Relaxed structures from a DFT study of these cases:
- C on Ga's site with added H near the interface of Al2O3 on GaN(0001)
- C on Ga's site near the interface of Al2O3 on GaN(0001)

They can include metastable forms and reference structures, such as a clean host or a free molecule. Learned potentials proposed many of the starting structures, and made any amorphous part.

A periodic cell (Al52CGa74H5N75O79, charge +2), relaxed in r2SCAN:
286
Lattice="11.4785 0 0 -0.4415 11.47 0 -0.3313 -0.3754 23.6772" pbc="T T T"
N 7.876 5.484 0.032
N 0.817 10.079 0.025
N 8.761 2.445 0.099
N 2.543 4 0.077
N 10.97 4.779 0.129
N 6.563 0.163 0.238
N 0.355 1.688 0.18
N 4.768 6.253 0.17
N 1.706 7.052 0.241
N 6.982 8.542 0.152
N 3.932 9.354 0.206
N 10.056 7.823 0.269
N 9.176 10.89 0.253
Ga 5.185 1.475 0.676
Ga 2.176 2.191 0.696
Ga 7.374 3.728 0.672
Ga 2.567 10.62 0.737
Ga 8.325 0.722 0.849
Ga 10.491 3.004 0.772
Ga 4.328 4.463 0.754
Ga 1.24 5.241 0.804
Ga 9.588 6 0.801
Ga 6.574 6.743 0.78
Ga 3.499 7.563 0.824
Ga 0.355 8.343 0.809
Ga 5.695 9.821 0.84
Ga 10.984 11.335 0.774
Ga 8.706 9.085 0.87
N 5.207 1.455 2.665
N 2.128 2.22 2.665
N 10.513 2.984 2.724
N 7.408 3.737 2.674
N 4.32 4.505 2.716
N 1.236 5.272 2.739
N 9.618 6.021 2.748
N 6.542 6.802 2.741
N 0.358 8.325 2.737
N 2.558 10.638 2.699
N 10.966 11.39 2.72
N 8.308 0.699 2.782
N 3.449 7.577 2.757
N 8.733 9.11 2.797
N 5.663 9.868 2.779
Ga 3.447 0.958 3.322
Ga 0.37 1.712 3.341
Ga 5.652 3.232 3.332
Ga 0.803 10.104 3.344
Ga 6.529 0.198 3.374
Ga 8.739 2.495 3.37
Ga 2.558 3.997 3.359
Ga 10.951 4.766 3.389
Ga 7.849 5.511 3.364
Ga 4.772 6.293 3.365
Ga 1.681 7.055 3.383
Ga 10.062 7.813 3.376
Ga 6.974 8.585 3.416
Ga 3.879 9.371 3.367
Ga 9.202 10.894 3.395
N 6.54 0.209 5.338
N 3.432 0.979 5.29
N 0.367 1.718 5.311
N 8.748 2.489 5.337
N 5.644 3.255 5.298
N 2.543 4.025 5.322
N 7.842 5.543 5.321
N 4.756 6.337 5.325
N 1.67 7.064 5.317
N 10.04 7.826 5.314
N 3.854 9.401 5.339
N 0.787 10.089 5.271
N 10.945 4.775 5.351
N 6.97 8.629 5.371
N 9.226 10.905 5.367
Ga -0.016 -0.084 5.913
Ga 5.197 1.478 5.932
Ga 7.409 3.763 5.945
Ga 4.317 4.542 5.921
Ga 2.502 10.673 5.873
Ga 8.322 0.697 5.969
Ga 2.116 2.252 5.961
Ga 10.521 2.986 5.965
Ga 1.225 5.309 5.997
Ga 9.607 6.057 5.971
Ga 6.529 6.831 5.956
Ga 3.407 7.606 5.956
Ga 0.327 8.317 5.995
Ga 8.762 9.114 5.983
Ga 5.622 9.902 5.967
N 2.294 10.786 7.846
N 8.38 0.663 7.946
N 5.186 1.481 7.895
N 2.11 2.292 7.942
N 10.53 2.958 7.945
N 7.404 3.76 7.901
N 4.314 4.578 7.872
N 9.569 6.041 7.929
N 6.522 6.874 7.912
N 3.37 7.654 7.923
N 0.275 8.26 7.861
N 5.545 9.935 7.931
N -0.179 11.334 7.897
N 1.211 5.316 7.98
N 8.769 9.143 7.956
C 1.01 10.731 8.425
Ga 6.536 0.23 8.547
Ga 8.735 2.487 8.528
Ga 5.623 3.289 8.496
Ga 2.566 4.078 8.537
Ga 7.819 5.563 8.545
Ga 4.732 6.38 8.482
Ga 6.956 8.683 8.517
Ga 3.437 1.069 8.591
Ga 0.389 1.752 8.645
Ga 10.899 4.8 8.555
Ga 1.585 7.176 8.586
Ga 10.1 7.822 8.584
Ga 3.743 9.435 8.561
Ga 9.313 10.874 8.612
N 0.998 10.346 9.673
H 0.038 10.247 9.966
N 5.586 3.299 10.427
N 4.729 6.394 10.415
N 6.475 0.293 10.496
N 3.355 0.984 10.543
N 8.703 2.509 10.467
N 2.566 4.072 10.503
N 10.847 4.812 10.542
N 7.779 5.58 10.517
N 6.977 8.745 10.461
N 3.766 9.472 10.517
N 0.313 1.699 10.649
N 1.619 7.167 10.642
N 10.071 7.822 10.594
N 9.289 10.941 10.597
Ga 7.345 3.769 11.044
Ga 1.186 5.31 11.009
Ga 6.477 6.926 11.017
Ga 8.252 0.733 11.14
Ga 10.427 3.02 11.11
Ga 4.347 4.619 11.06
Ga 3.438 7.658 11.106
Ga 8.771 9.155 11.133
Ga 5.588 9.978 11.059
Ga 5.122 1.554 11.155
Ga 2.101 2.312 11.18
Ga 2.373 10.674 11.183
Ga 9.498 6.059 11.266
Ga 0.25 8.233 11.526
Ga 11.239 0.094 11.673
O 0.547 10.097 12.063
H 8.358 0.653 12.676
O 1.023 5.053 12.832
O 6.542 7.397 12.79
O 7.248 3.384 12.864
O 4.698 4.756 12.928
O 3.86 7.559 12.907
O 5.408 10.027 12.903
O 4.83 1.861 12.95
O 1.782 2.52 13.004
O 10.305 3.015 13.046
O 9.128 8.951 12.995
O 8.984 6.134 13.156
O 2.632 10.995 13.191
O 0.142 7.761 13.387
O -0.133 0.297 13.636
Al 8.08 7.648 13.614
Al 5.539 3.286 13.742
Al 0.401 3.623 13.752
Al 5.304 8.371 13.817
Al 8.643 2.881 13.853
Al 4.006 6.088 13.894
Al 4.246 10.89 13.939
Al 0.815 6.29 14.053
Al 1.108 11.097 14.152
Al 10.466 8.907 14.358
Al 2.712 2.427 14.503
O 8.548 1.286 14.733
O -0.381 5.161 14.826
O 2.439 6.138 14.764
O 6.982 8.526 14.849
Al 9.266 5.682 14.937
Al 10.105 0.418 14.972
O 4.061 3.493 15.013
O 5.081 6.831 15.042
O 4.317 9.44 14.995
O 5.215 0.59 15.156
O 6.589 2.924 15.216
O 8.929 3.951 15.172
O 9.626 7.531 15.222
O 0.567 9.718 15.185
O 1.269 3.225 15.312
O 9.394 10.177 15.257
O 2.156 0.897 15.362
Al 6.911 1.141 15.569
O 7.504 5.853 15.704
Al 7.914 9.561 15.966
Al 6.485 7.241 16.142
Al 7.451 4.11 16.315
O 10.772 1.317 16.35
O 7.005 10.962 16.396
Al 2.423 6.471 16.508
Al 0.977 1.947 16.615
Al -0.178 4.973 16.619
Al 4.337 3.927 16.729
O 2.541 8.232 16.74
Al 4.074 9.137 16.679
Al 4.64 0.857 16.82
O 0.739 6.403 16.821
Al 0.965 9.155 16.872
O 9.708 5.727 17.041
O 7.937 8.217 17.121
Al 9.592 7.526 17.164
O 6.259 1.439 17.298
O 3.799 2.333 17.343
O 5.298 7.993 17.341
O 5.929 4.431 17.386
O 3.244 5.192 17.397
O 10.784 8.858 17.402
O -0.012 3.434 17.475
O 4.015 10.716 17.527
Al 9.861 2.292 17.701
O 8.595 3.569 17.699
Al 7.271 0.244 18.003
O 1.577 1.397 18.229
O 8.811 0.932 18.29
O 1.588 9.841 18.444
Al 9.075 5.048 18.672
O 9.767 7.295 19.031
Al 3.304 2.305 19.09
Al 5.086 7.636 19.069
Al 10.307 9.234 19.13
Al 1.576 -0.07 19.247
Al 5.895 4.594 19.221
O 5.999 10.774 19.243
O 2.129 3.685 19.334
O 8.717 10.064 19.345
O -0.581 10.959 19.292
O 10.592 2.115 19.38
Al 0.317 3.408 19.403
O 10.739 4.916 19.414
Al 2.934 5.309 19.377
O 4.659 5.972 19.407
O 1.692 6.633 19.409
O 3.773 8.789 19.41
Al 4.178 10.614 19.438
Al 9.91 0.443 19.605
O 3.479 0.557 19.62
O 4.815 3.239 19.691
O 7.574 5.094 19.659
Al 1.974 8.43 19.656
Al -0.179 6.641 19.807
O 6.517 8.042 19.928
Al 7.163 9.617 19.865
O 0.179 8.492 20.1
O 1.628 -0.316 21.134
O 9.299 0.61 21.319
O 6.758 2.079 21.311
O 0.531 3.568 21.307
O 3.05 5.121 21.299
O 4.039 10.586 21.352
O 3.383 2.266 21.503
O 5.827 4.762 21.503
O 10.802 6.284 21.539
O 2.089 8.623 21.477
Al 5.264 2.923 21.566
O 8.993 3.832 21.567
O 7.267 9.714 21.628
Al 3.202 0.428 21.691
Al 7.627 5.099 21.657
O 8.037 6.882 21.702
O 4.851 7.614 21.738
O 10.047 9.241 21.719
Al 0.507 9.555 21.763
Al 8.368 2.112 21.89
Al 2.234 3.631 21.877
Al 10.627 4.497 21.937
Al 6.651 8.034 21.899
Al 4.49 5.874 21.989
Al 3.7 8.972 22.042
Al 9.643 7.502 22.119
Al 8.784 10.465 22.109
H 0.006 1.306 22.836
H 6.266 -0.251 22.894
H 1.386 6.698 22.898
N 3.119 0.506 23.647
N 5.273 2.856 23.632

A periodic cell (Al52CGa74H5N75O79, charge +2), relaxed in r2SCAN:
286
Lattice="11.4785 0 0 -0.4415 11.47 0 -0.3313 -0.3754 23.6772" pbc="T T T"
N 8.742 2.461 0.12
N 2.525 4.008 0.092
N 10.954 4.789 0.135
N 7.862 5.5 0.051
N 0.798 10.092 0.063
N 6.541 0.176 0.245
N 0.338 1.691 0.214
N 4.747 6.267 0.178
N 6.966 8.557 0.164
N 3.905 9.368 0.198
N 1.683 7.066 0.273
N 10.047 7.833 0.308
N 9.158 10.894 0.298
Ga 5.162 1.491 0.672
Ga 2.163 2.2 0.706
Ga 7.354 3.742 0.672
Ga 2.554 10.633 0.736
Ga 10.472 3.015 0.773
Ga 4.315 4.47 0.751
Ga 1.224 5.243 0.805
Ga 9.573 6.004 0.806
Ga 6.556 6.75 0.771
Ga 3.485 7.575 0.82
Ga 0.34 8.357 0.834
Ga 5.672 9.831 0.825
Ga 10.964 11.343 0.797
Ga 8.301 0.738 0.853
Ga 8.684 9.087 0.889
N 5.185 1.446 2.68
N 2.11 2.207 2.696
N 10.502 2.975 2.737
N 7.397 3.733 2.686
N 4.305 4.494 2.725
N 6.529 6.791 2.742
N 2.546 10.63 2.742
N 8.29 0.696 2.791
N 1.224 5.272 2.759
N 9.613 6.021 2.77
N 3.433 7.569 2.773
N 0.352 8.34 2.804
N 8.724 9.096 2.828
N 5.647 9.861 2.774
N 10.954 11.378 2.776
Ga 3.438 0.954 3.345
Ga 5.642 3.223 3.333
Ga 0.802 10.12 3.313
Ga 6.508 0.192 3.369
Ga 0.352 1.712 3.366
Ga 8.723 2.492 3.375
Ga 2.549 3.987 3.363
Ga 10.939 4.754 3.393
Ga 7.837 5.501 3.364
Ga 4.764 6.274 3.357
Ga 1.676 7.043 3.399
Ga 10.048 7.802 3.396
Ga 6.95 8.568 3.404
Ga 3.879 9.356 3.371
Ga 9.168 10.888 3.403
N 6.513 0.185 5.328
N 3.422 0.949 5.332
N 0.341 1.696 5.348
N 8.736 2.472 5.339
N 5.641 3.23 5.304
N 2.533 3.992 5.33
N 7.843 5.52 5.325
N 4.751 6.296 5.316
N 3.865 9.358 5.347
N 10.938 4.752 5.356
N 1.654 7.049 5.37
N 10.053 7.808 5.371
N 6.958 8.59 5.355
N 0.773 10.109 5.433
N 9.174 10.883 5.374
Ga 4.314 4.505 5.931
Ga 11.317 -0.023 6.013
Ga 8.271 0.694 5.976
Ga 5.2 1.464 5.959
Ga 2.1 2.223 5.988
Ga 10.493 2.976 5.994
Ga 7.402 3.742 5.964
Ga 1.218 5.256 6.004
Ga 9.596 6.012 5.982
Ga 6.522 6.794 5.958
Ga 3.435 7.559 5.965
Ga 0.311 8.243 6.011
Ga 8.721 9.088 5.987
Ga 5.644 9.875 5.971
Ga 2.643 10.665 5.984
H 0.837 10.124 6.466
N 8.33 0.645 7.927
N 5.135 1.413 7.904
N 2.086 2.228 7.935
N 7.416 3.735 7.916
N 4.308 4.513 7.872
N 9.642 6.062 7.932
N 6.533 6.817 7.9
N 3.417 7.574 7.901
N 8.73 9.087 7.925
N 5.557 9.895 7.915
N 10.54 2.906 7.953
N 1.196 5.338 7.972
N 0.416 8.651 8.044
N 2.213 10.538 8.021
N -0.297 11.147 8.049
Ga 5.618 3.225 8.518
Ga 4.764 6.297 8.502
Ga 6.929 8.621 8.532
Ga 6.508 0.197 8.578
Ga 3.357 0.93 8.598
Ga 8.741 2.442 8.562
Ga 2.562 4.022 8.55
Ga 10.907 4.745 8.599
Ga 7.848 5.543 8.571
Ga 1.679 7.143 8.611
Ga 10.062 7.857 8.614
Ga 3.785 9.349 8.561
C 0.776 10.092 8.597
Ga 9.222 10.828 8.598
Ga 0.39 1.626 8.652
N 0.782 10.071 10.14
N 5.62 3.258 10.436
N 4.764 6.331 10.414
N 6.473 0.262 10.515
N 3.389 0.947 10.52
N 8.736 2.453 10.489
N 2.59 3.997 10.495
N 7.808 5.544 10.522
N 10.051 7.774 10.539
N 6.958 8.679 10.452
N 3.832 9.379 10.471
N 9.196 10.881 10.513
N 0.341 1.638 10.61
N 10.869 4.75 10.559
N 1.686 7.059 10.563
Ga 1.214 5.232 11.013
Ga 7.386 3.726 11.053
Ga 4.37 4.567 11.082
Ga 6.493 6.873 11.082
Ga 3.484 7.597 11.112
Ga 8.735 9.116 11.113
Ga 5.608 9.938 11.086
Ga 2.51 10.627 11.098
Ga 8.269 0.675 11.192
Ga 5.131 1.532 11.185
Ga 2.116 2.234 11.191
Ga 10.469 2.932 11.157
Ga 0.314 8.255 11.203
Ga -0.51 11.262 11.164
Ga 9.527 6.024 11.291
H 8.319 0.567 12.718
O 1.122 5.019 12.831
O 6.555 7.395 12.834
O 7.309 3.349 12.864
O 4.787 4.798 12.91
O 3.864 7.52 12.898
O 9.049 8.93 12.915
O 5.29 10.025 12.883
O -0.17 10.566 12.887
O 4.722 1.971 12.954
O 1.836 2.446 13.007
O 2.519 10.803 12.977
O 10.403 3.006 13.075
O 9.021 6.119 13.13
O 0.218 7.82 13.104
Al 8.108 7.65 13.674
Al 5.608 3.322 13.754
Al 0.532 3.576 13.794
Al 5.27 8.419 13.821
Al 8.729 2.91 13.885
Al 4.034 6.077 13.925
Al 0.851 6.369 13.93
Al 10.561 9.138 14.041
Al 4.094 10.943 13.954
Al 1.12 11.082 14.205
Al 2.912 2.357 14.44
O 8.671 1.332 14.727
O -0.267 5.216 14.823
O 2.432 6.193 14.759
O 6.956 8.633 14.847
Al 9.355 5.735 14.914
O 5.573 0.476 14.99
O 4.135 3.598 14.975
O 4.212 9.449 14.97
O 0.422 0.746 15.058
O 3.115 0.663 15.096
O 5.074 6.883 15.068
O 9.67 7.62 15.083
O 9.453 10.24 15.149
O 6.671 2.98 15.216
O 8.985 4.022 15.177
O 0.696 9.59 15.169
Al 10.156 0.493 15.334
O 1.415 3.088 15.326
Al 7.054 1.174 15.582
O 7.53 5.955 15.626
Al 7.98 9.645 15.918
Al 6.503 7.33 16.128
Al 7.47 4.227 16.282
Al 4.552 0.831 16.49
Al 2.426 6.495 16.508
O 7.299 11.103 16.549
Al 0.661 1.96 16.59
Al -0.153 5.074 16.634
Al 4.344 3.961 16.705
Al 4.07 9.167 16.662
O 10.376 1.432 16.799
O 2.589 8.222 16.833
O 9.73 5.826 16.941
O 0.743 6.518 16.887
Al 0.974 9.093 16.854
Al 9.629 7.611 17.022
O 7.982 8.277 17.062
O 6.179 1.438 17.2
O 3.831 2.349 17.24
O 5.925 4.528 17.349
O 3.227 5.206 17.406
O 5.333 8.07 17.353
O 10.764 8.923 17.41
O 0.011 3.55 17.484
O 3.992 10.762 17.463
O 8.522 3.812 17.761
Al 9.604 2.457 17.992
Al 7.179 0.367 18.073
O 1.549 1.369 18.063
O 1.553 9.848 18.453
O 8.532 1.19 18.736
Al 9.063 5.354 18.687
Al 3.291 2.308 18.924
O 9.703 7.221 18.983
Al 5.073 7.685 19.065
Al 10.282 9.322 19.096
Al 1.544 -0.026 19.183
Al 5.89 4.638 19.175
O 2.138 3.665 19.34
O 5.924 10.807 19.253
O -0.618 11.033 19.299
Al 0.318 3.483 19.379
O 10.714 4.965 19.436
Al 2.931 5.317 19.37
O 4.65 6.014 19.418
O 3.749 8.823 19.435
O 8.695 10.124 19.379
Al 4.108 10.663 19.363
O 10.594 2.198 19.485
O 1.675 6.644 19.456
O 3.395 0.607 19.605
Al 1.942 8.45 19.642
Al 9.88 0.515 19.685
O 4.803 3.271 19.652
O 7.533 5.204 19.697
Al -0.196 6.672 19.812
O 6.496 8.102 19.949
Al 7.12 9.693 19.876
O 0.109 8.511 20.076
O 1.582 -0.281 21.142
O 0.539 3.632 21.315
O 3.045 5.134 21.305
O 3.984 10.629 21.337
O 9.334 0.639 21.42
O 6.73 2.085 21.353
Al 5.235 2.942 21.533
O 5.804 4.769 21.541
O 2.034 8.649 21.477
O 3.413 2.289 21.574
O 8.964 3.86 21.587
Al 7.601 5.131 21.634
O 10.783 6.32 21.56
Al 3.167 0.463 21.668
O 8.022 6.92 21.737
O 7.246 9.761 21.651
O 4.83 7.643 21.76
O 10.039 9.265 21.773
Al 0.475 9.594 21.761
Al 8.347 2.136 21.899
Al 2.237 3.642 21.869
Al 10.609 4.522 21.92
Al 6.632 8.071 21.889
Al 4.477 5.895 21.983
Al 3.663 9.005 22.006
Al 9.631 7.527 22.148
Al 8.771 10.483 22.144
H 6.246 -0.227 22.9
H -0.015 1.292 22.869
H 1.346 6.72 22.928
N 3.093 0.516 23.667
N 5.263 2.868 23.666

A periodic cell (Al52CGa74H5N75O79, charge +2), relaxed in r2SCAN:
286
Lattice="11.4785 0 0 -0.4415 11.47 0 -0.3313 -0.3754 23.6772" pbc="T T T"
N 0.795 10.092 0.048
N 8.739 2.46 0.13
N 2.523 4.008 0.1
N 10.953 4.79 0.15
N 7.859 5.5 0.057
N 0.337 1.694 0.209
N 4.744 6.269 0.191
N 6.96 8.558 0.171
N 3.902 9.366 0.199
N 6.536 0.175 0.26
N 1.684 7.064 0.269
N 10.039 7.835 0.304
N 9.151 10.892 0.297
Ga 5.156 1.488 0.688
Ga 2.159 2.196 0.718
Ga 7.352 3.741 0.685
Ga 2.547 10.632 0.745
Ga 10.473 3.011 0.785
Ga 4.312 4.47 0.766
Ga 1.225 5.248 0.819
Ga 9.571 6.009 0.819
Ga 6.554 6.753 0.784
Ga 3.479 7.58 0.837
Ga 0.338 8.358 0.833
Ga 5.663 9.829 0.842
Ga 10.963 11.342 0.797
Ga 8.299 0.733 0.867
Ga 8.682 9.088 0.901
N 5.18 1.442 2.696
N 2.111 2.203 2.705
N 10.504 2.972 2.746
N 7.394 3.733 2.698
N 4.305 4.495 2.737
N 2.543 10.628 2.719
N 10.95 11.38 2.746
N 8.289 0.691 2.805
N 1.226 5.275 2.771
N 9.611 6.023 2.781
N 6.527 6.792 2.755
N 3.43 7.573 2.788
N 0.35 8.332 2.776
N 8.722 9.095 2.839
N 5.638 9.858 2.791
Ga 5.638 3.218 3.344
Ga 6.507 0.187 3.382
Ga 3.428 0.932 3.364
Ga 0.351 1.692 3.373
Ga 8.725 2.489 3.38
Ga 2.546 3.983 3.37
Ga 10.939 4.751 3.397
Ga 7.837 5.503 3.372
Ga 4.759 6.279 3.368
Ga 1.664 7.057 3.413
Ga 10.064 7.809 3.406
Ga 6.949 8.573 3.417
Ga 3.858 9.368 3.394
Ga 0.795 10.117 3.368
Ga 9.187 10.889 3.413
N 6.522 0.179 5.348
N 8.739 2.47 5.346
N 5.638 3.219 5.319
N 2.531 3.994 5.339
N 7.848 5.522 5.338
N 4.751 6.297 5.334
N 0.784 10.11 5.306
N 3.409 0.914 5.357
N 0.346 1.666 5.358
N 10.94 4.742 5.361
N 1.644 7.072 5.39
N 10.081 7.82 5.386
N 6.95 8.597 5.375
N 3.838 9.374 5.378
N 9.21 10.882 5.388
Ga 4.312 4.501 5.929
Ga 8.3 0.681 5.964
Ga 5.18 1.439 5.958
Ga 2.1 2.213 5.974
Ga 10.51 2.951 5.982
Ga 7.405 3.737 5.96
Ga 1.214 5.276 5.991
Ga 9.616 6.026 5.971
Ga 6.525 6.796 5.959
Ga 3.428 7.569 5.966
Ga 0.353 8.387 6.009
Ga 8.734 9.091 5.97
Ga 5.613 9.876 5.976
Ga 2.482 10.614 6.011
Ga -0.488 11.346 6.01
N 8.342 0.642 7.928
N 5.138 1.403 7.918
N 2.091 2.222 7.937
N 7.418 3.733 7.921
N 4.311 4.51 7.879
N 9.644 6.056 7.93
N 6.536 6.82 7.916
N 3.421 7.582 7.927
N 8.738 9.085 7.925
N 10.549 2.898 7.952
N 1.198 5.332 7.969
N 5.555 9.89 7.952
N 0.421 8.664 8.05
N 2.2 10.521 8.063
N -0.276 11.131 8.056
Ga 8.751 2.444 8.54
Ga 5.619 3.218 8.507
Ga 2.56 4.015 8.537
Ga 4.764 6.294 8.494
Ga 6.945 8.623 8.512
Ga 6.524 0.197 8.551
Ga 3.352 0.918 8.587
Ga 0.397 1.613 8.638
Ga 10.909 4.737 8.579
Ga 7.854 5.541 8.562
Ga 1.665 7.139 8.584
Ga 10.082 7.85 8.582
Ga 3.786 9.358 8.57
C 0.766 10.088 8.58
Ga 9.247 10.828 8.569
N 0.728 10.057 10.169
N 5.623 3.24 10.434
N 4.768 6.318 10.417
N 6.526 0.307 10.501
N 3.387 0.934 10.523
N 8.758 2.481 10.481
N 2.592 3.989 10.494
N 10.859 4.742 10.55
N 7.803 5.543 10.524
N 1.649 7.012 10.544
N 10.082 7.738 10.518
N 7.036 8.659 10.455
N 3.614 9.307 10.521
N 9.197 10.881 10.499
N 0.347 1.637 10.613
Ga 7.383 3.727 11.048
Ga 1.195 5.202 11.001
Ga 4.373 4.545 11.073
Ga 6.49 6.859 11.09
Ga 3.412 7.476 11.117
Ga 8.844 9.086 11.086
Ga 2.367 10.667 11.107
Ga 8.348 0.742 11.172
Ga 5.129 1.52 11.176
Ga 2.12 2.236 11.195
Ga 10.49 2.942 11.153
Ga 0.325 8.241 11.194
Ga -0.525 11.272 11.169
Ga 9.527 6.01 11.287
H 4.276 9.544 11.26
Ga 6.13 10.081 11.253
H 8.298 0.501 12.693
O 1.111 5.018 12.826
O 6.543 7.423 12.828
O 5.231 10.01 12.809
O 7.312 3.329 12.856
O 4.788 4.764 12.907
O 3.847 7.485 12.891
O 9.042 8.935 12.906
O -0.197 10.581 12.901
O 4.773 1.889 12.96
O 1.848 2.455 13.017
O 2.484 10.812 12.979
O 10.405 3.005 13.074
O 9.011 6.123 13.126
O 0.217 7.821 13.099
Al 8.104 7.654 13.676
Al 5.61 3.284 13.752
Al 0.525 3.583 13.799
Al 5.236 8.399 13.824
Al 8.731 2.915 13.886
Al 4.03 6.042 13.928
Al 0.847 6.369 13.928
Al 10.552 9.135 14.048
Al 4.05 11.02 13.961
Al 1.091 11.073 14.211
Al 2.874 2.362 14.485
O 8.671 1.328 14.706
O -0.27 5.218 14.825
O 2.429 6.173 14.755
O 6.938 8.654 14.837
Al 9.349 5.742 14.917
O 4.203 9.476 14.93
O 5.597 0.46 15.006
O 4.132 3.58 14.973
O 0.423 0.744 15.078
O 3.138 0.66 15.086
O 5.065 6.889 15.053
O 9.652 7.63 15.074
O 9.441 10.245 15.143
O 6.673 2.976 15.216
O 8.976 4.029 15.173
O 0.676 9.578 15.167
Al 10.151 0.496 15.339
O 1.399 3.089 15.335
Al 7.068 1.177 15.594
O 7.517 5.963 15.61
Al 7.971 9.651 15.92
Al 6.497 7.339 16.124
Al 7.463 4.235 16.281
Al 4.572 0.836 16.509
Al 2.423 6.502 16.501
Al 0.643 1.971 16.611
Al -0.156 5.096 16.644
Al 4.066 9.181 16.634
O 7.316 11.117 16.559
Al 4.339 3.96 16.71
O 10.354 1.456 16.792
O 2.593 8.231 16.798
O 9.719 5.836 16.927
O 0.733 6.558 16.863
Al 0.958 9.068 16.854
Al 9.613 7.618 17.034
O 7.964 8.276 17.051
O 6.19 1.445 17.209
O 3.829 2.347 17.244
O 5.92 4.532 17.345
O 5.322 8.078 17.334
O 3.215 5.206 17.391
O 10.741 8.934 17.408
O 0.016 3.566 17.481
O 3.996 10.763 17.454
O 8.517 3.825 17.755
Al 9.592 2.468 18.004
Al 7.185 0.371 18.088
O 1.537 1.364 18.058
O 1.542 9.839 18.441
O 8.53 1.205 18.749
Al 9.054 5.362 18.692
Al 3.303 2.314 18.941
O 9.688 7.221 18.974
Al 5.066 7.69 19.054
Al 10.277 9.336 19.102
Al 1.545 -0.029 19.179
Al 5.887 4.643 19.182
O 2.139 3.669 19.333
O 5.92 10.808 19.253
O -0.623 11.041 19.299
Al 0.318 3.497 19.384
O 10.715 4.978 19.41
Al 2.928 5.32 19.378
O 4.644 6.017 19.396
O 1.669 6.644 19.443
O 3.74 8.824 19.42
O 8.683 10.132 19.363
Al 4.105 10.659 19.368
O 10.596 2.209 19.482
O 3.395 0.605 19.591
Al 1.936 8.451 19.644
Al 9.88 0.526 19.694
O 4.805 3.273 19.651
O 7.53 5.203 19.7
Al -0.206 6.677 19.814
O 6.488 8.103 19.939
Al 7.116 9.691 19.878
O 0.101 8.509 20.067
O 1.584 -0.283 21.131
O 0.538 3.652 21.312
O 3.046 5.136 21.304
O 3.977 10.625 21.332
O 9.329 0.641 21.424
O 6.73 2.093 21.355
Al 5.234 2.944 21.55
O 5.797 4.774 21.54
O 2.031 8.647 21.471
O 3.407 2.291 21.562
O 8.964 3.862 21.592
Al 7.596 5.132 21.649
O 10.766 6.318 21.553
O 7.241 9.76 21.648
Al 3.162 0.461 21.68
O 8.011 6.922 21.734
O 4.824 7.642 21.755
O 10.029 9.267 21.757
Al 0.473 9.597 21.768
Al 8.344 2.139 21.914
Al 2.234 3.647 21.882
Al 10.606 4.525 21.944
Al 6.623 8.072 21.898
Al 4.472 5.897 22.003
Al 3.656 9.004 22.015
Al 9.62 7.53 22.151
Al 8.764 10.483 22.151
H 6.241 -0.23 22.915
H -0.013 1.304 22.864
H 1.359 6.713 22.925
N 3.09 0.517 23.665
N 5.258 2.867 23.672
